Crystal; Space group; Case; Method; Remark; Result
FeSi-type RuSi; P213; Sn on Si's site, with the pure elements as reservoirs; rev-vdW-DF2 with HSE06 band edges; "an unsure finite-size correction; not checked against measurements"; "formation energy with Fermi level in mid gap 2.08 eV; most stable charge with Fermi level in mid gap 0.00 e"
GeSi3; #115; Cu_Si, at the 2g position of the ordered alloy, a site surrounded by 2 Si and 2 Ge atoms at 2.38 Å on average, with chemical potentials set to their elemental values; rev-vdW-DF2 with HSE06 band edges; not checked against measurements; "formation energy with Fermi level in mid gap 1.91 eV; most stable charge with Fermi level in mid gap -1 e"
CaF2 (calcium fluoride); #225; Ta_i, each chemical potential set to the energy per atom of the pure element; rev-vdW-DF2 with HSE06 band edges; "a lower state may be missing; an unsure finite-size correction; not checked against measurements"; "formation energy with Fermi level in mid gap 3.99 eV; most stable charge with Fermi level in mid gap 3 e"
monoclinic hafnium oxide; #14; Mn_i, growth conditions chosen to minimise the dopant's formation energy, Mn chemical potential 0 eV referenced to the element; r2SCAN with HSE06 band edges; "a lower state may be missing; not checked against measurements"; formation energy with Fermi level in mid gap 1.25 eV